DFT results

compound; symmetry; theory; result
calcium manganese copper carbide (CaMnCuC); P4/nmm, tetragonal; r2SCAN; "real part ε1 of the complex permittivity for 633 nm light -3.0; optical dielectric constant (imaginary part, 633 nm) 14"
Ba2SrAg6 intermetallic; P6/mmm, hexagonal; r2SCAN; formation enthalpy -0.3 eV atom⁻¹
thallium strontium uranium selenide (Tl3Sr2USe6); C2/m, monoclinic; r2SCAN+rVV10; "thallium 6s occupation number per atom 1.9; VBM-referenced center of mass of the occupied Tl 6s partial DOS -4.14 eV; thallium 6p occupation number per atom 1.0; uranium 6d occupation number per atom 2.7; uranium 5f occupation number per atom 2.8; VBM-referenced center of mass of the occupied U 5f partial DOS -0.67 eV"
At2Ca2Se; R-3m, rhombohedral; r2SCAN+rVV10; "electron density-of-states effective mass 2.5 m_0; NC (300 K) 9.9e+19 per cm³; gap to the next-higher conduction band 1.52 eV; hole effective mass mh* 0.88 m_0; m*_DOS,h 1.6 m_0; Nv at 300 K 5e+19 per cm³"